ThBeSi (space group P-6m2) (pair: Be Si) was studied in PET-MAD scaled to r²SCAN+rVV10, in a cluster expansion on structures that the potential relaxed and DFT didn't, where its critical temperature for disordering from a machine-learned interatomic potential's cluster expansion, scaled to density functional theory equals 2342 K, its complete disordering temperature (MLIP-based cluster expansion, scaled to DFT) equals 2475 K, its antisite fraction at 1000 K (MLIP cluster expansion scaled to DFT) equals 0.0 % and its E_ord (MLIP-CE, scaled to DFT) equals 142 meV/atom.
Within PET-MAD scaled to r²SCAN, in a cluster expansion on structures that the potential relaxed and DFT didn't, BeB2C2 (space group Pmmn) (pair: B C) (remark: or higher) is found to have a critical temperature for disordering from a machine-learned interatomic potential's cluster expansion, scaled to density functional theory of 4000 K and a complete disordering temperature (MLIP-based cluster expansion, scaled to DFT) of 4000 K.
NiPtCuAl (space group P4/nmm) (pair: Ni Pt) was studied in PET-OMATPES scaled to r²SCAN, in a cluster expansion on structures that the potential relaxed and DFT didn't, where its critical temperature for disordering from a machine-learned interatomic potential's cluster expansion, scaled to density functional theory equals 960 K, its complete disordering temperature (MLIP-based cluster expansion, scaled to DFT) equals 1030 K, its antisite fraction at 1000 K (MLIP cluster expansion scaled to DFT) equals 34.8 % and its E_ord (MLIP-CE, scaled to DFT) equals 29 meV/atom.